DFT results

rammelsbergite (NiAs<sub>2</sub>), (001) biaxial strain, ε<sub>∥</sub> = +2.25%, ε<sub>⊥</sub> = 0 by r2SCAN+rVV10 -> density of states within about 0.2 eV of the Fermi level 0.394 states/eV per atom, energy relative to the unstrained cell 13.88 meV/atom, mean in-plane stress, positive in tension 5.885 GPa